Computed values

Calculations on a Zn atom (bonded to 5 O; 2.45 Å from the defect) at interstitial H (charge -1; as H on metal; nearest metals In at 1.7 Å, Zn at 2.4 Å, Zn at 2.4 Å, Zn at 2.5 Å and In at 2.8 Å) in amorphous In-Ga-Zn-O (In:Ga:Zn = 3:1:2) with DFT-r2SCAN (remark: not checked against measurements; a learned potential made the glass; usually not the lowest form at this charge; without the cell's charged background, about 0.2 eV higher per unit of positive charge; with the core hole its sign may differ) yield an initial-state contribution to the Zn 1s binding energy shift from the average over Zn atoms in the defect-free film of -0.48 eV and a Zn 1s BE shift (initial state only, same atom, defective minus pristine) of -0.06 eV. Calculations on a Zn atom (bonded to 4 O; 2.36 Å from the defect) at an O vacancy holding two H (charge +2; as one H on metal and a hydroxyl; the missing O was bonded to 1 Ga and 2 Zn; nearest metals Ga at 2.1 Å, Zn at 2.2 Å, Zn at 2.5 Å, Zn at 3.3 Å and Ga at 3.9 Å) in low-density amorphous InGaZnO4 (5.53 g/cm³) with DFT-r2SCAN (remark: not checked against measurements; a learned potential made the glass; without the cell's charged background, about 0.2 eV higher per unit of positive charge; with the core hole its sign may differ) yield an initial-state contribution to the Zn 1s binding energy shift from the average over Zn atoms in the defect-free film of -0.37 eV and a Zn 1s BE shift (initial state only, same atom, defective minus pristine) of 0.09 eV.